We ran PET-OMat-S (machine-learned potential) on CsRb₃Ga₄S₈ [C2] and found that its isotropic aggregate VS is 1.437 km/s and its θD from elastic constants is 151.8 K. When a (110) slab of metacinnabar (HgS) (22.9 Å thick) is calculated with PBEsol+D3(BJ) (remark: doubtful: it includes the strain energy of another functional's geometry), the surface energy γ is 0.47 J/m2. When an ultrathin sheet of ReSSe [P-3m1] (1-layer) is calculated with r²SCAN+rVV10 (remark: doubtful), the work function is 4.41 eV. We ran r2SCAN on a neutral zirconium antisite on the titanium site (ZrTi) in ordered Zr₀.₂₅Ti₀.₇₅N [Pm-3m] (supercell size: 32 atoms) and found that its average nearest-neighbor outward relaxation at the defect site is 0.051 Å and its displacement d_max of the most displaced host atom is 0.051 Å. We ran SevenNet-l3i5 (machine-learned potential) on ordered Cd₀.₅Zn₀.₅O [Cmmm] and found that its V/N is 15.3 Å³/atom. When Li₄Al₃GaO₈ [C2] is calculated with PBE, the formation energy is -2.57 eV atom⁻¹. When the (001) surface of rutile CrO2 [P42/mnm] (4.4 Å film) is calculated with WC, the net spin moment is 0.44 Bohr magnetons per atom. When SrNiO₂ (001) [Cmcm] (7.4 Å thick) is calculated with LDA, the theoretical energy gap is 0.15 eV. When D0a TaNi₃ (100) (6.4 Å thick) is calculated with EAM (force field), the surface energy γ is 2.04 J/m2. When an ultrathin sheet of ZrSnS₂Se₂ [P2/m] (3-layer-thick film) is calculated with LDA (VWN) (remark: doubtful), the D(E) averaged from about 0.2 eV below to about 0.2 eV above EF is 0.192 states/eV per atom. When a neutral Zr vacancy in ZrTiSi2 [P21/m] (32-atom cell, from the pure elements) is calculated with PET-MAD-S 1.6 (machine-learned potential), the E_f is 3.74 eV. We ran HSE03 on the (11-20) surface of PbSnSSe [R3m] (8.5 Å film) and found that its electron affinity (EA) is 3.42 eV. When a neutral tin-site vacancy (VSn) in ordered Si₀.₅Ge₀.₂₅Sn₀.₂₅ [P3m1] (vs. pure elements, 36 atoms/cell) is calculated with r2SCAN, the E_f is 2.96 eV. When bismuth substituting for tungsten (BiW) in WMoSe₃Te [P3m1] (1 in every 4 substituted) is calculated with LDA (remark: doubtful: it includes the strain energy of another functional's geometry), the ΔE_sub is 4.25 eV. When an ultrathin sheet of ordered In₀.₅Ga₀.₅Se [P3m1] (1-layer) is calculated with PBE+D3(BJ), the mean nearest-neighbour distance is 2.574 Å, the thickness d from the bottommost to the topmost atom is 5.132 Å and the unit-cell edge length a is 3.892 Å. We ran PET-MAD-S 1.6 (machine-learned potential) on ordered Sn₀.₀₆₂₅Ge₀.₀₆₂₅Si₀.₈₇₅ [Amm2] and found that its V/N is 21.1 Å³/atom.